{"formula": "α-cristobalite GeO2 (001) surface", "case": "t_film = 9.0 Å", "xc": "PBE0@PBE", "IP [eV]": 9.88}